cyclo[C(CH3)CH2CH2CH2CH](ads) on HfN(100), Hf/N-terminated was studied in rev-vdW-DF2, where its shortest bond from adsorbate C to surface Hf equals 2.30 Å and its longest C-C bond length within the adsorbate equals 1.59 Å.
Within r²SCAN+rVV10, pyrrole adsorbed on bare monoclinic HfO2(-111) (molecular adsorbate, areal density 0.76 nm⁻²) is found to have a shortest bond from adsorbate C to surface Hf of 2.94 Å, a shortest hydrogen bond (N-H···O, from the adsorbate's H to the acceptor) of 1.74 Å, a largest change in N-H bond length on adsorption of 0.032 Å, a largest change in C-C bond length on adsorption of 0.016 Å and a largest change in C-N bond length on adsorption of -0.014 Å.